Simulation summary

non-crystalline In–Ga–Zn oxide with [In]:[Ga]:[Zn] = 1:3:6, O atom (bonded to 3 Zn; 1.65 Å from the defect) at interstitial H (charge +1; as a hydroxyl; nearest metals Zn at 2.4 Å, Ga at 2.5 Å, Zn at 2.6 Å, Zn at 2.8 Å and Zn at 2.9 Å) by DFT (r2SCAN) (remark: such values missed their lab check; a learned potential made the glass) → C_Q(¹⁷O) 2.65 MHz, η_Q 0.49
the gas-phase dissociation MoCp2(NH2)2⁻ → MoCp(NH2)2⁻ + Cp by ωB97M-V//ωB97X-D3(BJ) (remark: not checked against measurements; a ground state's spin is unsure) → dissociation energy at 0 K 2.36 eV
SiH3(NiPr2) adsorbed on bare W(110), coverage 0.88 per nm², reacted: split into SiC6H16N (on W) and H (on W), 1 C-H bond opened by r²SCAN+rVV10 (remark: this method missed its lab check; other products may be lower) → reactive adsorption energy relative to the gas-phase molecule (negative = exothermic) -4.45 eV
InGaZnO4 quenched into the amorphous state at 270 K ps⁻¹, In atom (bonded to 6 O at 2.11 to 2.22 Å), melt-quench model no. 4, without defects by r²SCAN with semicore states (remark: such values missed their lab check, which had only other elements; a learned potential made the glass) → C_Q (e²qQ/h) of ¹¹⁵In 192 MHz
In-Zn-O in the amorphous phase (In:Zn at. ratio 1:3), O atom (neighbours Zn at 1.94 Å (which has 4 O), Zn at 2.05 Å (5 O), In at 2.09 Å (5 O), In at 2.24 Å (5 O); 2.53 Å from the defect) at interstitial H (charge -1; as H on metal; nearest metals Zn at 1.6 Å, Zn at 1.8 Å, In at 2.2 Å, Zn at 2.6 Å and Zn at 3.4 Å) by HSE06 ΔSCF on r²SCAN geometries (remark: not checked against measurements; a learned potential made the glass; usually not the lowest form at this charge; includes a lasting rearrangement of the glass; without the cell's charged background, about 0.2 eV higher per unit of positive charge) → E_B(O 1s) − ⟨E_B(O 1s, defect-free film)⟩ 0.10 eV
gas-phase dissociative ionization e⁻ + Ga(iPr) → Ga⁺ + iPr + 2 e⁻ by CCSD(T)//ωB97X-D3(BJ) (remark: not checked against measurements) → E_th (thermochemical, 0 K) 8.25 eV
O vacancy near the amorphous HfO2/amorphous In3GaZn2O8 interface, layer: amorphous HfO2, distance from interface 1: 3.4 Å, bonded atoms: 3 Hf by TASK (remark: one site in one model; shallow levels aren't counted; the defect moves or rebonds away from this site; a lower structure may be missing) → stable charge state q for any E_F in the a-In3GaZn2O8 gap 2 e
4H-SiC [P63mc], Si on C's site next to interstitial H, 4H polytype, charge -1, Cs symmetry by RPBE at r²SCAN's lattice → defect bond length d_H-Si (shortest) 1.575 Å
gas-phase ion-pair dissociation e⁻ + BiF4 → BiF3⁺ + F⁻ + e⁻ by B2GP-PLYP-D3(BJ)//ωB97X-D3(BJ) (remark: not checked against measurements) → E_th (thermochemical, 0 K) 10.04 eV
the gas-phase dissociative ionization e⁻ + MgH(iPr) → Mg(iPr)⁺ + H + 2 e⁻ by B2GP-PLYP-D3(BJ)//ωB97X-D3(BJ) (remark: not checked against measurements) → E_th (thermochemical, 0 K) 9.03 eV
amorphous SiO2 surface at a coverage of 4.1 OH per nm², C atom (in C7H11HfN; bonded to H, 2 C and Hf; one of 5 alike) of the adsorbed product of the step O-H* + O-Hf(C5H5)(NMe2)2* → (O)2Hf(C5H5)(NMe2)* + HNMe2 (earlier: HfCp(NMe2)3 binds at O-H and loses NMe2 as HNMe2), surface coverage 0.69 nm⁻² by r²SCAN on r²SCAN+rVV10 geometries (remark: one small patch, and a learned potential made the glass; the surface is metastable, as it has a lower form; the product may have lower forms) → initial-state Bader charge of C (no core hole) -0.25 e, final-state partial charge on C from Bader analysis, including the charge of the core hole -1.28 e, adsorbate's uptake of Bader electrons in response to core ionisation (overstates the charge transfer) 0.16, initial-state ΔBE(C 1s) range across like atoms (max − min) 0.16 eV
gas-phase dissociative ionization e⁻ + MoCl2(NCMe) → MoCl(NCMe)⁺ + Cl + 2 e⁻, NCMe: acetonitrile by CCSD(T)//ωB97X-D3(BJ) (remark: not checked against measurements; some of this molecule's thresholds have a large triples correction) → E_th (thermochemical, 0 K) 11.08 eV
zinc-blende Ge0.5Si0.5 [No. 216], platinum on the silicon site by hybrid DFT (HSE06) → d_NN(Pt–Ge) at q = +1 2.43 Å, Pt dopant offset from the lattice site at q = +1 0.04 Å, d_NN(Pt–Ge) at q = 0 2.38 Å, Pt dopant offset from the lattice site at q = 0 0.20 Å, d_NN(Pt–Ge) at q = -1 2.38 Å, Pt dopant offset from the lattice site at q = -1 0.19 Å
cyclo[C(C(C)(CH2))CHCHC(CH2)CHCH] adsorbed on Ru(0001) by RPBE//rev-vdW-DF2 (remark: the same calculation in rev-vdW-DF2 missed its lab check) → ΔE_f [CH4(g)/H2(g) reference] 11.71 eV
SiH4 adsorbed on monolayer WS2 (freestanding), adsorbed as the whole molecule, 0.72 per square nanometre by HSE06-D3//r²SCAN+rVV10 (remark: not checked against measurements) → energy of adsorption, negative when adsorption is favorable -0.32 eV
gas-phase ion-pair formation e⁻ + AlMePh → AlPh⁺ + CH3⁻ + e⁻ by r²SCAN-D4//ωB97X-D3(BJ) (remark: not checked against measurements) → E_th (thermochemical, 0 K) 9.46 eV
tetragonal rutile tin dioxide, titanium on the tin site, uncharged defects, mean over crystal directions by HSE06 (partly with r²SCAN force constants) + T-matrix and Boltzmann transport (remark: the same calculation in r2SCAN missed its lab check) → critical defect concentration for a 10% drop in κ_L at room temperature 1e+20 cm^-3
β-Ga2O3 [C2/m], Te on O's site, on the O site with 3 Ga neighbours at a mean 1.91 Å, net spin 0 μB at charge +4 and 1 μB at charge +3 by HISS (remark: the same atoms are lower as another defect; a lower electronic state was found; one charge is never the lowest (negative U); one vibration describes it poorly; an unsure charge correction; from an extrapolated curve; such values missed their lab check) → HR factor, q = +3, starting at the q = +4 geometry 63
dissociation of an isolated BF(NH2)2 molecule into B(NH2)2 and F⁻ upon capture of a free electron by CCSD(T)//ωB97X-D3(BJ) (remark: not checked against measurements) → E_th (thermochemical, 0 K) 3.88 eV
a-Si3N4 surface bearing 4.3 NH2 groups and 4.3 NH groups per nm², Mo(CO)6 adsorbed, surface cell area 1.16 nm² by HSE06-D3(BJ)//r²SCAN+rVV10 (remark: not checked against measurements; one patch of a glass that a learned potential made; the slab has a lower form) → ΔE_ads for the molecularly adsorbed state (negative = stable) -0.67 eV
SiMe3Cl adsorbed on Si(100)-(2×1), with one F on each dimer atom, adsorbed as the whole molecule, 0.85 per square nanometre by r²SCAN+rVV10 → surface deformation energy 0.11 eV, energy cost of distorting the adsorbate from its free geometry to its adsorbed geometry 0.03 eV, interaction energy of adsorbate and substrate frozen in their adsorbed geometries -0.66 eV, non-local dispersion part of the adsorption energy -0.35 eV
single gas-phase pair of neutral H and Ne atoms, lowest-lying state found, classical elastic scattering, repulsive part of the interaction, vs. relative kinetic energy by scalar-relativistic r²SCAN (remark: not checked against measurements) → momentum transfer cross-section σ_mt at a collision energy of 100 eV 0.406 Å², momentum transfer cross-section σ_mt at a collision energy of 300 eV 0.170 Å², momentum transfer cross-section σ_mt at a collision energy of 1000 eV 0.0475 Å²
α-aluminum oxide, oxygen–oxygen complex (O_i–O_i), charge state +1, total spin 1/2, approximate point group C1 by DD-PBE0 on HSE06 geometries → spin population summed over all Al atoms -0.01 electrons, spin population summed over all O atoms 1.00 electrons
HCl adsorbed on GaN(0001), with H on three in four of the top Ga atoms, adsorbed as the whole molecule, 0.95 per square nanometre by r²SCAN+rVV10 (remark: the slab has an unscreened polarization field; at best metastable, as a reacted form is lower in r2SCAN+rVV10) → total Bader charge summed over the adsorbate atoms, net of nuclear charge -0.03 e, vacuum energy level shift on adsorption 0.45 eV